Calculated properties

formula  space group  system  experiment  theory  remark  result
ordered Cd0.5Zn0.5Se0.75Te0.25  #5  -1% biaxial strain in the (001) plane  -  DFT-HSE06  doubtful: the result may have an error that comes from the set-up or the analysis  hole eff. mass (directional harmonic avg.) 0.287 m0
SnIBr2  #12  -  -  DFT (LDA)  -  hole eff. mass (directional harmonic avg.) 2.367 m0
lead zinc telluride PbZn6Te7  #160  -  -  DFT-PBEsol  -  hole eff. mass (directional harmonic avg.) 0.313 m0
C3H12AlN  R3m  on the lattice of C3H12GaN  -  rVV10  doubtful  hole eff. mass (directional harmonic avg.) 3.089 m0
ordered PbHg3Se2Te1.5S0.5  #42  on the lattice of Pb2Cd6Se4Te3S  -  DFT-PBEsol  doubtful  hole eff. mass (directional harmonic avg.) 0.273 m0
TiGeO4  #65  -  -  DFT (LDA)  -  hole eff. mass (directional harmonic avg.) 1.625 m0
InAsF6  R-3  -  -  DFT-PBEsol  -  hole eff. mass (directional harmonic avg.) 3.186 m0
wurtzite ZnTe  #186  -1.6% biaxial strain in the (10-10) plane  unstrained ZnTe (phase not stated): hole mass 0.6 m_e (directional geometric average mass)  DFT (LDA)  -  hole eff. mass (directional harmonic avg.) 0.203 m0
GeBiSbSe4  -  ultrathin sheet  -  DFT-r2SCAN  doubtful  hole eff. mass (directional harmonic avg.) 0.534 m0
lutetium scandium tantalum oxide LuScTa2O8  #3  +0.75% biaxial strain in the (100) plane  -  DFT-r2SCAN  doubtful  hole eff. mass (directional harmonic avg.) 2.178 m0
CsIF2  #194  -  -  WC  -  hole eff. mass (directional harmonic avg.) 2.006 m0
C4H3Cl2NS  P21/c  at 6 GPa  -  rVV10  -  hole eff. mass (directional harmonic avg.) 1.626 m0
post-aragonite CaCO3  #59  at 8 GPa  -  rSCAN  -  hole eff. mass (directional harmonic avg.) 1.333 m0
ordered AlSe0.5S0.5  #8  -  -  DFT (LDA)  -  hole eff. mass (directional harmonic avg.) 0.479 m0
HfSiO4  #141  +1.5% uniaxial strain along [110], other dimensions held  -  DFT-PBEsol  -  hole eff. mass (directional harmonic avg.) 2.229 m0; E(ε) − E(0) 2.001 meV atom⁻¹; uniaxial stress σ (positive in tension) 4.437 GPa
C9H4Cl3IO  P-1  at 1.5 GPa  -  r2SCAN+D3(BJ)-ATM  -  hole eff. mass (directional harmonic avg.) 2.267 m0
C4H9Cl2F3O3PSeSb  #14  on the lattice of C4H9Cl2F3O3PSSb  -  optB88-vdW  -  hole eff. mass (directional harmonic avg.) 3.316 m0
C16H11BrO  #14  -  -  rVV10  -  hole eff. mass (directional harmonic avg.) 4.393 m0
ZnGaF5  Immm  +1.5% uniaxial strain along [100]  -  DFT-PBEsol  -  hole eff. mass (directional harmonic avg.) 1.907 m0; uniaxial stress σ (positive in tension) 3.338 GPa
C2HgN2O2  #12  -  -  r2SCAN+D3(BJ)  doubtful  hole eff. mass (directional harmonic avg.) 1.563 m0
thallium zinc iodide TlZnI3  #12  -  -  AK13  -  hole eff. mass (directional harmonic avg.) 1.169 m0; median optical excitation energy 6.909 eV
C18H10Br2O2S2  #14  -  -  r2SCAN+D3(BJ)-ATM  -  hole eff. mass (directional harmonic avg.) 4.241 m0
La2GeCl2  #166  +2.4% biaxial strain in the (0001) plane  -  rev-vdW-DF2  doubtful: two programs disagree under rev-vdW-DF2  hole eff. mass (directional harmonic avg.) 0.798 m0
C7H5Br2NO2  #2  -3% uniaxial strain along [001]  -  r2SCAN+rVV10  -  hole eff. mass (directional harmonic avg.) 2.704 m0; E(ε) − E(0) 0.263 meV atom⁻¹; uniaxial stress σ (positive in tension) -0.316 GPa